Calculated properties

Crystal, Symmetry, System, Method, Result
Pd3Cu13, Amm2, "(111) surface, slab: large", RPBE, adsorption energy of OOH calculated with the RPBE functional 3.565 eV
GaZr₃Te₃, P2₁/m, -, DFT (r2SCAN), atomic volume 26.4 Å³/atom